transition-state theory on optB88-vdW//r2SCAN+rVV10 predicts that the reaction [C4H9O3P]H* + RuO4 → [C4H9O3P]ORuO2(OH)* at a full inhibitor layer of butylphosphonic acid (bound by BuPO3H2 + OH* → PC4H10O3* + H2O; 3.4 per nm²), less one molecule per cell, on amorphous SiO2 with 4.1 OH per nm² (1.45 nm² cell, gas at 10 Pa) (remark: not checked against measurements; one patch of a glass that a learned potential made; the slab has a lower form; with estimated vibrations) has an Arrhenius activation energy of the surface reaction starting from the adsorbed state at 250 °C of 1.03 eV, a log10 of the rate constant from the adsorbed state in s⁻¹ at 250 °C of 2.1, a base-10 logarithm of the reverse rate coefficient in s⁻¹ at 250 °C of -1.9 and a log10 γ (γ = reaction probability per collision) at 250 °C of -6.9.
transition-state theory on optB88-vdW//r2SCAN+rVV10 predicts that the reaction butanal → C4H7O* + H* (by C-H scission) on clean C54-TiSi2(001) surface (lateral cell area 1.57 nm², under 10 Pa of gas) (remark: r2SCAN+rVV10 missed its lab check on sticking probabilities; other bonds change too; the adsorbed molecule has a nearly broken bond; the slab has a lower form) has an Arrhenius activation energy of the surface reaction starting from the adsorbed state at 250 °C of 0.65 eV and a log10 of the rate constant from the adsorbed state in s⁻¹ at 250 °C of 6.1.
transition-state theory on optB88-vdW//r2SCAN+rVV10 gives the reaction O-H* + Ru(tmm)(CO)3 → O-Ru(CO)3(tmm·H)* (Ru(tmm)(CO)3 = tricarbonyl(trimethylenemethane)ruthenium) at a full inhibitor layer of (dimethylamino)trimethylsilane (bound by SiMe3(NMe2) + H* → SiC3H9* + C2H7N; 2.0 per nm²), less one molecule per cell, on OH/NH-covered β-Si3N4(0001), with 6.0 OH nm⁻² and 6.0 NH nm⁻² (lateral cell area 1.50 nm², under 10 Pa of gas) (remark: not checked against measurements; the slab has a lower form; with estimated vibrations) an Arrhenius activation energy of the surface reaction starting from the adsorbed state at 250 °C of 1.25 eV, a log10 of the rate constant from the adsorbed state in s⁻¹ at 250 °C of 0.4, a base-10 logarithm of the reverse rate coefficient in s⁻¹ at 250 °C of 1.4 and a log10 of forward reaction events per site per second at 250 °C, disregarding the reverse reaction of -5.9.
transition-state theory on r2SCAN+rVV10 predicts that the reaction MoOCl4 → MoOCl3* + Cl* at a full inhibitor layer of butanal (bound by butanal → C4H7O* + ½ H2; 4.0 per nm²), less one molecule per cell, on bare tungsten(110) (lateral cell area 1.48 nm², under 10 Pa of gas) (remark: not checked against measurements; from a constrained structure, not a true saddle; the inhibitors move aside, over an unknown barrier; with estimated vibrations) has an Arrhenius activation energy of the surface reaction starting from the adsorbed state at 400 °C of 0.10 eV, a log₁₀ of the Arrhenius prefactor for the surface reaction starting from the adsorbed state, in s⁻¹, at 400 °C of 13.2, a log10 of the rate constant from the adsorbed state in s⁻¹ at 400 °C of 12.4, a base-10 logarithm of the reverse rate coefficient in s⁻¹ at 400 °C of 10.7 and a log10 of forward reaction events per site per second at 400 °C, disregarding the reverse reaction of 4.1.